Simulation summary

monoclinic ordered InAl₀.₅Ga₀.₅O₃ (Cm, no. 8) / r²SCAN+D3(BJ) / volume 12 Å³/atom
hexagonal intermetallic Sc₂ZnAl₃ (P6₃/mmc, no. 194) / MACE-MPA-0 (machine-learned potential) / lowest optical phonon at the zone centre (negative if imaginary) 92.40 cm⁻¹
gamma-molybdenum monocarbide, Li_Mo center, 1 in 18 / HSE06 hybrid DFT / density of states within about 0.4 eV of the Fermi level 0.198 states/eV per atom
monoclinic intermetallic CoNi₂Sn₄ (C2/m, no. 12), (001) face, 15.0 Å film / DFT (PBEsol) / density of states within about 0.2 eV of the Fermi level 0.569 states/eV per atom
tetragonal intermetallic Co₂Al₃ (I4/mmm, no. 139), Zn_Co center, 1 in 10 / r2SCAN meta-GGA / substitution energy 1.6 eV
TiIrAl2 (I-4m2), (100) surface, 7.8 Å film / HSE06 hybrid DFT / computed band gap 0.0 eV
orthorhombic intermetallic Y₅Rh₂Ag (Fmmm, no. 69), Cu_Ag center, 1 in 4 / vdW-DF3-opt1 (remark: doubtful: it includes the strain energy of another functional's geometry) / substitution energy 0.5 eV
monoclinic calcium zirconium oxide (Ca₂Zr₃O₈) (C2/m, no. 12), (100) face, 10.5 Å film / HSE06 hybrid DFT / computed smallest direct gap 4.790 eV
hexagonal WB₄ (tungsten tetraboride) (P6₃/mmc, no. 194), (101̄0) face, 10.2 Å film / MS-PBEl (remark: doubtful: it includes the strain energy of another functional's geometry) / surface energy 2.9 J/m2
Ge3Si (Cmcm), Ga substituting for Ge (next to 4 Ge), 1 in 24 / HLE16 / computed widest gap near the Fermi level 0.507 eV / computed gap between filled and empty levels 0.000 eV
tetragonal intermetallic Zr₃Fe₂Rh (P4/mmm, no. 123), Vac_Zr⁰ center (next to 8 Fe and 6 Zr), 24-atom cell / HSE06 hybrid DFT / density of states within about 0.4 eV of the Fermi level 0.508 states/eV per atom / spin polarisation near the Fermi level 12.49 % / net spin moment of the cell 13.67 μB / largest spin moment on one atom 2.707 μB
CuAl2-type iron digermanide, Sn_Fe center, 1 in 8 / BLYP / density of states within about 0.4 eV of the Fermi level 0.574 states/eV per atom / spin polarisation near the Fermi level -15.01 % / net spin moment of the cell 9.711 μB / largest spin moment on one atom 1.813 μB